Calculated properties

formula	space group	system	theory	remark	result	experimental value
Mg3RhCu2	P-3m1	-	PBEsol	without LO-TO splitting	highest optical phonon frequency at Γ 297 1/cm	-
SrMgIn2Zn2	P-3m1	-	PBEsol	-	mean density of states in a window of roughly ±0.2 eV centred on E_F 0.399 states/eV per atom; directionally averaged bare plasma frequency 4.997 eV; free-carrier plasma energy in the ab plane 5.183 eV; unscreened plasma frequency along c 4.602 eV; (ρλ)_avg over directions 15.67 10⁻¹⁶ Ω m²; in-plane ρλ product 14.42 10⁻¹⁶ Ω m²	-
CuAlTe2	Pm	pressure: 1.5 GPa	DD-PBE0	-	calculated minimum direct band gap 1.369 eV	CuAlTe2 (I-42d) at ambient pressure: band gap 2.06 eV (approximate)
HgGa4P4Se	R3m	(0001) biaxial strain, ε = +1.5%	r2SCAN	without LO-TO splitting	highest optical phonon frequency at Γ 373 1/cm	-